Simulation summary

orthorhombic Os1 Ru2 W1 (#59)
functional: RPBE
RPBE adsorption energy difference E_ads(N) − E_ads(O): -0.09 eV